First-principles data

Calculations on O vacancy in the vicinity of the a-In3GaZn2O8/a-Al2O3 interface (5.1 Å into the amorphous Al2O3 from interface 2, total charge 0, reaction: the O vacancy + H2 → 2 H on its cations) with HSE06 (remark: one path at one site in one model; not checked against measurements) yield an energy of the initial state relative to the neutral site alone and H2 in the gas of 0.82 eV, an energy of the transition state relative to the neutral site alone and H2 in the gas of 1.75 eV and an energy of the final state relative to the neutral site alone and H2 in the gas of 0.14 eV. Calculations on V_O near an interface of HfO2/SiO2/Si(110) (0.5 Å into the amorphous SiO2 from interface 1, the upper (110) face of Si against SiO2, total charge 0, reaction: Si-Si + H2 → Si-H + H-Si) with HSE06 (remark: one path at one site in one model; not checked against measurements) yield an energy of the initial state relative to the neutral site alone and H2 in the gas of 0.81 eV, an energy of the transition state relative to the neutral site alone and H2 in the gas of 2.08 eV and an energy of the final state relative to the neutral site alone and H2 in the gas of 0.11 eV. Calculations on a regular Zn-O bond near the interface of amorphous HfO2 on amorphous InGa3Zn2O8 (0.2 Å into the amorphous InGa3Zn2O8 from interface 2, total charge 0, reaction: Zn-O + H2 → Zn-H + H-O) with r2SCAN (remark: one path at one site in one model; not checked against measurements) yield an energy of the initial state relative to the neutral site alone and H2 in the gas of 1.40 eV, an energy of the transition state relative to the neutral site alone and H2 in the gas of 1.52 eV and an energy of the final state relative to the neutral site alone and H2 in the gas of 0.79 eV. Calculations on O vacancy in the vicinity of the a-InGaZn4O7/a-HfO2 interface (1.0 Å into the amorphous HfO2 from interface 1, total charge 0, reaction: the O vacancy + H2 → 2 H on its cations) with HISS (remark: one path at one site in one model; not checked against measurements) yield an energy of the initial state relative to the neutral site alone and H2 in the gas of 0.44 eV, an energy of the transition state relative to the neutral site alone and H2 in the gas of 0.64 eV and an energy of the final state relative to the neutral site alone and H2 in the gas of -1.29 eV. Calculations on near-interfacial oxygen vacancy in the Si4O5N2/Si(001) system (4.7 Å into the amorphous Si4O5N2 from interface 1, total charge 0, reaction: among the atoms of Si-Si + H2, a step that breaks H-H and forms Si-H and Si-H) with r2SCAN (remark: one path at one site in one model; may include a change elsewhere in the stack; not checked against measurements) yield an energy of the initial state relative to the neutral site alone and H2 in the gas of 0.11 eV and an energy of the final state relative to the neutral site alone and H2 in the gas of -2.53 eV. With RPBE, we obtain for an O vacancy near the interface of amorphous HfO2 on amorphous SiO2 (1.2 Å into the amorphous HfO2 from interface 1, total charge 0, reaction: the O vacancy + H2 → 2 H on its cations) (remark: one path at one site in one model; the H2 is bound to the site; not checked against measurements) an energy of the initial state relative to the neutral site alone and H2 in the gas of 0.90 eV, an energy of the transition state relative to the neutral site alone and H2 in the gas of 1.02 eV and an energy of the final state relative to the neutral site alone and H2 in the gas of -0.74 eV. With HISS, we obtain for an O vacancy near the interface of Al2O3 on Al0.25Ga0.75N(0001) (0.8 Å into the amorphous Al2O3 from interface 1, the Ga face, (0001), of Al0.25Ga0.75N against Al2O3, total charge 0, reaction: the O vacancy + H2 → 2 H on its cations) (remark: one path at one site in one model; an end point may not be fully relaxed; not checked against measurements) an energy of the initial state relative to the neutral site alone and H2 in the gas of 0.90 eV. Calculations on an intact Si–O bond close to the interface between amorphous SiO2 and the amorphous InGaZnO4 beneath it (model 2) (2.1 Å into the amorphous SiO2 from interface 1, total charge 0, reaction: Si-O + H2 → Si-H + H-O) with HISS (remark: one path at one site in one model; may include a change elsewhere in the stack; the reactants have a lower arrangement; not checked against measurements) yield an energy of the initial state relative to the neutral site alone and H2 in the gas of 0.18 eV. With r2SCAN, we obtain for regular network In-O bond near the interface of a-InGaZnO4 with an a-Al2O3 overlayer (3.3 Å into the amorphous InGaZnO4 from interface 2, total charge 0, reaction: In-O + H2 → In-H + H-O) (remark: one path at one site in one model; may include a change elsewhere in the stack; not checked against measurements) an energy of the initial state relative to the neutral site alone and H2 in the gas of 0.26 eV and an energy of the transition state relative to the neutral site alone and H2 in the gas of 1.27 eV. Calculations on a regular Si-O bond near the interface of SiO2 on the polar faces of 4H-SiC (0.1 Å into the amorphous SiO2 from interface 1, the Si face, (0001), of 4H-SiC against SiO2, total charge 0, reaction: Si-O + H2 → Si-H + H-O) with r²SCAN+rVV10 (remark: one path at one site in one model; the reactants have a lower arrangement; not checked against measurements) yield an energy of the initial state relative to the neutral site alone and H2 in the gas of 1.15 eV. With HISS, we obtain for O vacancy in the vicinity of the a-InGa3Zn2O8/a-Al2O3 interface (6.7 Å into the amorphous InGa3Zn2O8 from interface 2, total charge 0, reaction: the O vacancy + H2 → 2 H on its cations) (remark: one path at one site in one model; not checked against measurements) an energy of the initial state relative to the neutral site alone and H2 in the gas of 0.58 eV, an energy of the transition state relative to the neutral site alone and H2 in the gas of 1.88 eV and an energy of the final state relative to the neutral site alone and H2 in the gas of 0.93 eV. With r²SCAN+rVV10, we obtain for a regular Zn-O bond near the interface of amorphous HfO2 on amorphous In3GaZn2O8 (0.4 Å into the amorphous HfO2 from interface 2, total charge 0, reaction: Zn-O + H2 → Zn-H + H-O) (remark: one path at one site in one model; the bonds that change differ from those named; not checked against measurements) an energy of the initial state relative to the neutral site alone and H2 in the gas of 0.73 eV, an energy of the transition state relative to the neutral site alone and H2 in the gas of 1.58 eV and an energy of the final state relative to the neutral site alone and H2 in the gas of 0.79 eV. Calculations on normal Si-Si bond near the interface between Si(001) and SiO2 (0.2 Å into the amorphous SiO2 from interface 2, total charge 0, reaction: Si-Si + H2 → Si-H + H-Si) with r²SCAN+rVV10 (remark: one path at one site in one model; not checked against measurements) yield an energy of the initial state relative to the neutral site alone and H2 in the gas of 0.25 eV and an energy of the final state relative to the neutral site alone and H2 in the gas of 0.51 eV. Calculations on a regular Si-Si bond near the interface of SiO2 on Si0.75Ge0.25(001) strained to Si (1.6 Å into the Si0.75Ge0.25 from interface 1, total charge 0, reaction: Si-Si + H2 → Si-H + H-Si) with HISS (remark: one path at one site in one model; the reactants have a lower arrangement; not checked against measurements) yield an energy of the initial state relative to the neutral site alone and H2 in the gas of 0.81 eV. With r²SCAN+rVV10, we obtain for a regular Hf-O bond near the interface of amorphous HfO2 on monolayer MoS2 (2.1 Å into the amorphous HfO2 from interface 1, total charge 0, reaction: Hf-O + H2 → Hf-H + H-O) (remark: one path at one site in one model; not checked against measurements) an energy of the initial state relative to the neutral site alone and H2 in the gas of 0.38 eV, an energy of the transition state relative to the neutral site alone and H2 in the gas of 0.98 eV and an energy of the final state relative to the neutral site alone and H2 in the gas of 0.82 eV. With HSE06, we obtain for O vacancy in the vicinity of the a-SiO2/a-ZrO2 interface (0.3 Å into the amorphous ZrO2 from interface 1, total charge 0, reaction: the O vacancy + H2 → 2 H on its cations) (remark: one path at one site in one model; the H2 is bound to the site; the reactants have a lower arrangement; not checked against measurements) an energy of the initial state relative to the neutral site alone and H2 in the gas of 0.55 eV. Calculations on O vacancy in the vicinity of the a-SiO2/a-La2O3 interface (0.5 Å into the amorphous La2O3 from interface 1, total charge 0, reaction: the O vacancy + H2 → 2 H on its cations) with r²SCAN+rVV10 (remark: one path at one site in one model; not checked against measurements) yield an energy of the initial state relative to the neutral site alone and H2 in the gas of 0.32 eV, an energy of the transition state relative to the neutral site alone and H2 in the gas of 0.45 eV and an energy of the final state relative to the neutral site alone and H2 in the gas of -0.59 eV. With HSE06, we obtain for an O vacancy near the interface of amorphous HfO2 on amorphous Al2O3 (0.9 Å into the amorphous Al2O3 from interface 1, total charge 0, reaction: the O vacancy + H2 → 2 H on its cations) (remark: one path at one site in one model; not checked against measurements) an energy of the initial state relative to the neutral site alone and H2 in the gas of 0.74 eV and an energy of the transition state relative to the neutral site alone and H2 in the gas of 0.99 eV. With RPBE, we obtain for a regular Al–O linkage near the interface of an amorphous Al2O3 film on a bixbyite In2O3(001) surface (2.8 Å into the amorphous Al2O3 from interface 1, total charge 0, reaction: Al-O + H2 → Al-H + H-O) (remark: one path at one site in one model; the bonds that change differ from those named; not checked against measurements) an energy of the initial state relative to the neutral site alone and H2 in the gas of 1.54 eV, an energy of the transition state relative to the neutral site alone and H2 in the gas of 2.36 eV and an energy of the final state relative to the neutral site alone and H2 in the gas of 1.86 eV. With r2SCAN, we obtain for a regular Al-O bond near the interface of Al2O3 on GaN(0001) (1.6 Å into the amorphous Al2O3 from interface 1, the Ga face, (0001), of GaN against Al2O3, total charge 0, reaction: among the atoms of Al-O + H2, a step that breaks Ga-O, O-Al and H-H and forms Ga-H and O-H) (remark: one path at one site in one model; not checked against measurements) an energy of the initial state relative to the neutral site alone and H2 in the gas of 0.86 eV and an energy of the final state relative to the neutral site alone and H2 in the gas of 1.36 eV. Calculations on an O vacancy near the a-SiO2/monolayer-MoS2 interface (2.5 Å into the amorphous SiO2 from interface 1, total charge 0, reaction: Si-Si + H2 → Si-H + H-Si) with r²SCAN+rVV10 (remark: one path at one site in one model; not checked against measurements) yield an energy of the initial state relative to the neutral site alone and H2 in the gas of -0.13 eV, an energy of the transition state relative to the neutral site alone and H2 in the gas of 1.75 eV and an energy of the final state relative to the neutral site alone and H2 in the gas of -1.70 eV. Calculations on an O vacancy near the interface of GeO2 on Ge(001) (5.1 Å into the amorphous GeO2 from interface 2, total charge 0, reaction: Ge-Ge + H2 → Ge-H + H-Ge) with HSE06 (remark: one path at one site in one model; may include a change elsewhere in the stack; not checked against measurements) yield an energy of the initial state relative to the neutral site alone and H2 in the gas of 0.07 eV, an energy of the transition state relative to the neutral site alone and H2 in the gas of 1.62 eV and an energy of the final state relative to the neutral site alone and H2 in the gas of -0.95 eV. With r2SCAN, we obtain for a single oxygen vacancy near the interface between (100)-oriented orthorhombic Hf0.5Zr0.5O2 and the amorphous SiO2 beneath it (0.3 Å into the orthorhombic Hf0.5Zr0.5O2 from interface 1, total charge 0, reaction: the O vacancy + H2 → 2 H on its cations) (remark: one path at one site in one model; the bonds that change differ from those named; the reactants have a lower arrangement; not checked against measurements) an energy of the initial state relative to the neutral site alone and H2 in the gas of 0.49 eV. With r²SCAN+rVV10, we obtain for a regular Ga-O bond near the interface of amorphous Al2O3 on β-Ga2O3(-201) (1.8 Å into the β-Ga2O3 from interface 1, total charge 0, reaction: Ga-O + H2 → Ga-H + H-O) (remark: one path at one site in one model; an end point may not be fully relaxed; the reactants have a lower arrangement; not checked against measurements) an energy of the initial state relative to the neutral site alone and H2 in the gas of 2.06 eV.